DFT results

The (010) surface of CaO2 [C2/c] (7.1 Å film) was studied in DFT-PBEsol, where its VBM depth below vacuum equals 4.19 eV.
Within DFT-HSE06, the (010) surface plane of FInO3Se [No. 2] (12.4 Å film) is found to have a VBM depth below vacuum of 7.88 eV.
A sheet of Bi5SbS3Te6 was studied in r²SCAN+D3(BJ)-ATM (remark: doubtful), where its VBM depth below vacuum equals 5.37 eV.
The (100) surface plane of As4GeSnZn2 [No. 82] (8.6 Å film) was studied in DFT-HSE06, where its VBM depth below vacuum equals 5.26 eV.
Within HISS, the (110) surface plane of Ga2O7V2 [No. 12] (4.9 Å film) (remark: doubtful: the cells may be in different spin or electronic states, so their differences needn't come from the stated change) is found to have a VBM depth below vacuum of 7.19 eV.
Within DFT-PBEsol, the (100) surface of Cu2GeSe2Te [Imm2] (4.0 Å film) is found to have a VBM depth below vacuum of 4.70 eV.
Within DFT (LDA), the (100) surface plane of O2SrZn [No. 62] (14.5 Å film) is found to have a VBM depth below vacuum of 4.88 eV.
The (11-20) surface plane of CdS3Zn2 [No. 160] (3.9 Å film) was studied in vdW-DF2, where its VBM depth below vacuum equals 6.46 eV.